Simulation summary

clean Cu(111), reaction Si(OH)(OtBu)3 → C12H27O4Si* + H* (by O-H scission; Si(OH)(OtBu)3 = tris(tert-butoxy)(hydroxy)silane), A = 1.48 nm² per cell by rev-vdW-DF2//r²SCAN+rVV10 (remark: not checked against measurements) -> E(adsorbed products) − E(separated reactants), with the surface annealed -1.18 eV
bare Ru(0001), bis(diethylamino)silane adsorbed on a full inhibitor layer of butanethiol (bound by BuSH → C4H9S* + ½ H2; 5.7 per nm²), less one molecule per cell,, 1.57 nm² cell by r²SCAN+rVV10 -> shortest distance from the molecule's Si to an inhibitor's H 3.05 Å, Δz of the precursor's Si from the undisturbed layer's top heavy atom, positive above it 1.3 Å, total Bader charge of the adsorbed molecule 0.01 e
methylated a-SiO2 representing SiOCH, with surface densities of 2.8 nm⁻² for Si-CH3 and 1.4 nm⁻² for OH, reaction [C9H17N2]* + Ru(tmm)(CO)3 → [C9H17N2]Ru(tmm)(CO)2* + CO (Ru(tmm)(CO)3 = tricarbonyl(trimethylenemethane)ruthenium) at a full inhibitor layer of 1,3-diisopropylimidazol-2-ylidene (bound by IiPr + H* → C9H17N2*; 0.7 per nm²), surface cell area 1.45 nm², p = 10 Pa by transition-state theory on rev-vdW-DF2//r²SCAN+rVV10 (remark: not checked against measurements; a higher saddle may lie on the way; an upper limit; from a constrained structure, not a true saddle; one patch of a glass that a learned potential made; the slab may have a lower form; with estimated vibrations) -> Arrhenius E_a of the reaction from the adsorbed state at 250 °C 2.52 eV, log10 of the surface reaction rate constant relative to the adsorbed state, k in s⁻¹, T = 250 °C -11.2, log10 γ (γ = reaction probability per collision) at 250 °C -24.9
clean W(110), pentakis(dimethylamido)tantalum adsorbed on a full inhibitor layer of butanethiol (bound by BuSH → C4H9S* + ½ H2; 6.1 per nm²), A = 1.48 nm² per cell by transition-state theory on optB88-vdW//r²SCAN+rVV10 (remark: not checked against measurements; with estimated vibrations) -> log10 of the rate coefficient for molecular desorption in s⁻¹ at 150 °C 12.1
clean Rh(111), reaction MoCl5 → MoCl4* + Cl* at a full inhibitor layer of (dimethylamino)trimethylsilane (bound by SiMe3(NMe2) → SiC5H14N* + ½ H2; 2.0 per nm²), less one molecule per cell,, surface cell area 0.99 nm², p = 10 Pa by transition-state theory on rev-vdW-DF2//r²SCAN+rVV10 (remark: not checked against measurements; its electronic state is in doubt; r2SCAN+rVV10's magnetism here may be an artefact; with estimated vibrations) -> Arrhenius E_a of the reaction from the adsorbed state at 400 °C 0.08 eV, log10 of the surface reaction rate constant relative to the adsorbed state, k in s⁻¹, T = 400 °C 12.6, log10 k_r (reverse reaction, k_r in s⁻¹) at 400 °C 5.7, log10 γ (γ = reaction probability per collision) at 400 °C 0.0
hydroxylated hexagonal La2O3(0001) (10.0 OH/nm²), reaction [C4H9S]* + HfCl4 → Cl* + [C4H9S]HfCl3 at a full inhibitor layer of butanethiol (bound by BuSH + OH* → C4H9S* + H2O; 5.8 per nm²), A = 1.20 nm² per cell by ωB97M-V//r²SCAN+rVV10 (remark: not checked against measurements; a higher saddle may lie on the way; from a constrained structure, not a true saddle; other bonds change too; the slab has a lower form; the surface has many forms, and lower ones may exist) -> ΔE‡ relative to the separated reactants 1.63 eV, activation barrier from the adsorbed state 2.02 eV
aminated monoclinic HfO2(001), with 3.8 bridging NH2 and 3.8 bridging OH per nm², reaction MoOCl4 → MoOCl3* + Cl*, 1.06 nm² cell, gas at 10 Pa by transition-state theory on rev-vdW-DF2//r²SCAN+rVV10 (remark: this method missed its lab check on sticking probabilities; the saddle may be that of another motion; the slab has a lower form) -> log10 of the surface reaction rate constant relative to the adsorbed state, k in s⁻¹, T = 250 °C 11.6
Cu2O(100) with bridging OH at an areal density of 5.6/nm², standing in for copper's native oxide, bis(ethylcyclopentadienyl)ruthenium adsorbed on a full inhibitor layer of 3-hexyne (bound by hexyne + H* → C6H11*; 2.8 per nm²), surface cell area 1.43 nm², p = 10 Pa by transition-state theory on HSE06-D3(BJ)//r²SCAN+rVV10 (remark: not checked against measurements; with estimated vibrations) -> log10(θ) at adsorption-desorption equilibrium for the intact molecule, 250 °C, reactions ignored -8.0
clean Mo(110), reaction MoOF4 → MoOF3* + F* at a full inhibitor layer of acetic acid (bound by AcOH → C2H3O* + O* + ½ H2; 3.9 per nm²), surface cell area 1.54 nm², p = 10 Pa by transition-state theory on rev-vdW-DF2//r²SCAN+rVV10 (remark: not checked against measurements; the product can fall back, so it assumes a further step that takes 1 s; with estimated vibrations) -> log10 of net reaction events per site per second at 250 °C, disregarding competing reactions -3.0, log10 of net reaction events per site per second at 400 °C, disregarding competing reactions -5.3, log10 of net reaction events per site per second at 550 °C, disregarding competing reactions -6.7
amorphous WO3 with 4.1 OH per nm² (a model of tungsten's native oxide), carrying the product of O-H* + MoCp2H2 → O-MoH2(C5H5)* + CpH, reaction MoH2(C5H5)* + H2 → MoH3(C5H5)* + H* (with that H on an atom that held the fragment), A = 1.46 nm² per cell by rev-vdW-DF2//r²SCAN+rVV10 (remark: not checked against measurements; its electronic state is in doubt; one patch of a glass that a learned potential made) -> E(adsorbed products) − E(separated reactants), with the surface annealed -0.21 eV
bare TiN(100), reaction MoCl5 → MoCl4* + Cl* at a full inhibitor layer of pentanenitrile (bound by BuCN → C5H8N* + ½ H2; 2.8 per nm²), less one molecule per cell,, 1.78 nm² cell by optB88-vdW//r²SCAN+rVV10 (remark: not checked against measurements; its electronic state is in doubt) -> reaction energy from the separated reactants to the adsorbed products -5.22 eV
amorphous MoO3 with 4.1 OH per nm² (a model of molybdenum's native oxide), carrying the product of O-H* + Ru(acac)2(CO)2 → O-Ru(acac)(CO)2* + Hacac, reaction Ru(acac)(CO)2* + H2 → RuH(CO)2* + Hacac, A = 1.46 nm² per cell by HSE06-D3(BJ)//r²SCAN+rVV10 (remark: not checked against measurements; a lower path may exist; one patch of a glass that a learned potential made; the precursor's own reaction is doubtful) -> activation barrier from the adsorbed state 1.87 eV, ΔE‡ relative to the separated reactants 1.82 eV